First-principles data

Pm-3n Nb3Pt(111) on Fm-3m Cu(111), fit 3
functional: r²SCAN+rVV10
work of interfacial separation: 3.49 J/m2
smallest cross-interface atomic separation: 2.41 angstrom
work function difference (film minus the substrate): -0.921 eV